tetragonal CoSbO4 (I-4m2), +0.8% biaxial strain in the (100) plane by GGA-PBEsol => density of electronic states g(E) within roughly 0.2 eV on either side of the Fermi level 0.384 states/eV per atom, spin polarisation of the electronic states near the Fermi level -54.48 %, ΔE vs. the undeformed cell 1.507 meV per atom, average in-plane normal stress (+ tensile, − compressive) 2.404 GPa
monoclinic VCl2 (vanadium(II) chloride) (C2/m), +4.5% shear strain between [010] and [001] by PBE+D2 => max. atomic spin moment m_s 2.317 Bohr magnetons
Al3GaO6 (R3) by DFT-LDA => volume 8.6 Å3/atom
Sr2TiSnO6 (I4/m), +2% uniaxial strain along [001] by rigid-ion Morse (force field) => volume 12.8 Å3/atom